Computed values

Task: estimate the PBE result for CoBe4Al [F-43m].
Answer: shear modulus 160 GPa and Young's modulus of elasticity 357 GPa

Task: estimate the PBE result for cubic EuSiO3 [Pm-3m].
Answer: shear modulus 123 GPa and Young's modulus of elasticity 299 GPa